Simulation summary

Q: What does GAM give for Ca4ClIN2 (No. 166) (-1.2% biaxial strain in the (11-20) plane)?
A: The calculated VBM–CBM gap is 2.26 eV.